Crystal; Space group; System; Method; Lowest plasmon energy (best-conducting or mean polarization) [eV]
tetragonal CaPtN; P4/mmm; wavelength: 633, thickness: 10; PBEsol, for the best-conducting or the mean polarisation; 3.88
orthorhombic YRuSn₂; Cmcm; wavelength: 633, thickness: 10; PBEsol, for the best-conducting or the mean polarisation; 15.34